Calculated properties

Q: What does PBE give for cuprite red copper oxide?
A: The magnetic moment is 0.00 μB per atom.

Q: What does r2SCAN+rVV10 give for SiS2OF6 (P1)?
A: The E_form is -2.20 eV per atom.

Task: estimate the r2SCAN+U result for VCaO3 (No. 14).
Answer: ρ 4.29 g/cm^3
In experiments on VCaO3 (perovskite type, Pnma), the density is 4.291 g/cm³ (X-ray cell volume).

Q: What does r2SCAN+rVV10 give for FePS4 (No. 11)?
A: The average volume per atom is 20.4 A^3/atom.

Q: What does PBE give for ZnNi2O4 (I41/amd)?
A: The average volume per atom is 10.1 A^3/atom.

Task: estimate the r2SCAN+rVV10 result for BiTlMg (No. 129).
Answer: magnetic moment 0.00 μB per atom

Task: estimate the r2SCAN result for ZnMoN2 (P-6m2).
Answer: ρ 7.44 g/cm^3, signed distance to the hull of all other phases (positive above) 76 meV per atom, atomisation energy per atom 4.53 eV per atom and electronic density of states at the Fermi level N(E_F) 0.13 per eV per atom

Q: What does r2SCAN+U give for WFeHg2O6 (No. 44)?
A: The magnetic moment is 0.00 μB per atom.